DFT results

With PBEsol, we obtain for Pt2Si3 (P-4c2) a density of states within about 0.4 eV of the Fermi level of 0.387 states/eV per atom.